crystal & space group & system & method & remark & result \\
\hline
Cu$_{4}$Sn & #87 & -0.8% isotropic strain within the (001) plane & PBEsol & - & lowest optical-branch frequency at the BZ center (negative for an imaginary mode) 108.8 cm-1 \\
ordered RuAl$_{1.75}$In$_{1.25}$ & #8 & - & r²SCAN & - & volume per atom 19 Å^3/atom \\
Ga$_{2}$AlInAs$_{3}$Sb & #8 & - & PBEsol & without LO-TO splitting & highest-frequency Γ mode without LO–TO splitting 352 cm-1 \\
Ti$_{4}$MoAl$_{3}$ & #139 & - & PET-OMat-S (machine-learned potential) & - & Voigt–Reuss–Hill shear modulus 38.92 GPa; isotropic Young's modulus in the Voigt–Reuss–Hill (VRH) scheme 105.9 GPa; elastic stiffness coefficient c$_{11}$ 215.0 GPa; elastic stiffness coefficient c$_{12}$ 42.24 GPa; elastic stiffness coefficient c$_{13}$ 119.9 GPa; elastic stiffness coefficient c$_{33}$ 138.5 GPa \\
BaY$_{2}$O$_{4}$ & #63 & - & r2SCAN+rVV10 & - & CBM effective mass 0.60 m0 \\
Cs$_{4}$Cu$_{3}$Ag & #25 & - & PET-OMAD-S (machine-learned potential) & doubtful: it relaxed to a cell whose proportions differ from the given one's by over 8% & E$_{form}$ 0.3 eV atom⁻¹ \\
Cd$_{2}$Zn$_{2}$S$_{3}$Te & #160 & - & LAK & - & theoretical smallest valence-to-conduction band gap at the same k-point 0.314 eV \\
SnHg3ZnTe5 & R3m & - & PBEsol & without LO-TO splitting & highest-frequency Γ mode without LO–TO splitting 172 cm-1 \\
BaNiGa & #187 & - & LDA & - & density of electronic states g(E) within roughly 0.2 eV on either side of the Fermi level 0.930 states/eV per atom; ⟨v$_{F}$⟩ 3.623 10⁵ m/s \\
K$_{2}$CdPbO$_{4}$ & #121 & - & TASK & - & CBM effective mass 0.65 m0 \\
Ba$_{2}$AgGa & #160 & - & TM & - & theoretical band-gap energy 0.0 eV \\
CsHO & Cmc21 & +3% biaxial strain in the (001) plane & LDA & - & volume per atom 17 Å^3/atom \\
PtZnSi4N4 & P42/mcm & - & r²SCAN & - & theoretical band-gap energy 1.7 eV \\
Ta5Ni2 & I4/mmm & - & SevenNet-0 (machine-learned potential) & - & volume per atom 16 Å^3/atom \\
TaWV$_{2}$C$_{4}$ & #156 & - & SOGGA & - & volume per atom 10 Å^3/atom \\
Ti$_{6}$AgSn & #187 & - & PBEsol & - & Voigt–Reuss–Hill shear modulus 43.96 GPa; isotropic Young's modulus in the Voigt–Reuss–Hill (VRH) scheme 118.1 GPa; elastic stiffness coefficient c$_{11}$ 189.6 GPa; elastic stiffness coefficient c$_{12}$ 107.4 GPa; elastic stiffness coefficient c$_{13}$ 77.48 GPa; elastic stiffness coefficient c$_{33}$ 228.0 GPa \\
MgAs2 & I4122 & at 1 GPa & DD-RSH-CAM & - & theoretical smallest valence-to-conduction band gap at the same k-point 1.452 eV \\
zinc-blende ZnO & - & -0.8% isotropic strain within the (110) plane & vdW-DF2 & - & total energy per atom referenced to zero strain 0.639 meV atom⁻¹; ⟨σ$_{∥}$⟩ (tension positive) -1.649 GPa \\
BaPbNb$_{2}$O$_{6}$ & #225 & at a pressure of 7.5 GPa & SOGGA & - & lowest optical-branch frequency at the BZ center (negative for an imaginary mode) 51.07 cm-1 \\
PdNiO$_{2}$ & #166 & +0.5% isotropic strain within the (0001) plane & MACE-MPA-0 (machine-learned potential) & without LO-TO splitting & highest-frequency Γ mode without LO–TO splitting 524 cm-1 \\
Sr$_{4}$SnTe$_{5}$ & #166 & - & r2SCAN+rVV10 & - & volume per atom 36 Å^3/atom \\
SrPtAuZn & #160 & keeping the SrPtCuZn lattice & r²SCAN & - & lowest optical-branch frequency at the BZ center (negative for an imaginary mode) 79.40 cm-1 \\
Zr$_{2}$V$_{2}$CN$_{3}$ & #6 & - & PET-MAD-S 1.6 (machine-learned potential) & - & Voigt–Reuss–Hill shear modulus 137.1 GPa; isotropic Young's modulus in the Voigt–Reuss–Hill (VRH) scheme 339.7 GPa; Poisson's ratio (Hill) 0.239; longitudinal wave velocity of the polycrystalline aggregate 7.763 km s⁻¹; S-wave velocity of the polycrystalline material 4.548 km s⁻¹; Θ$_{D}$ (elastic) 683.6 K \\
Na4KH5 & R-3m & - & PBEsol & - & theoretical smallest valence-to-conduction band gap at the same k-point 3.412 eV \\